Computed values

- H$_{2}$ adsorbed on C-precovered (10.0 nm⁻²) Al-terminated Al$_{3}$Ta(110), slab area 1.4 × 10⁻¹⁴ cm² per cell: rev-vdW-DF2 (remark: the surface itself rearranges; the layer rearranges into a lower form than its reference; may include a further rebuilding of the surface) adsorbate H–H bond length 0.75 angstrom
- H$_{2}$ on EtCp-precovered Ir(211) (2.2 EtCp/nm²), slab area 1.82 × 10⁻¹⁴ cm² per cell: rev-vdW-DF2 adsorbate H–H bond length 0.75 angstrom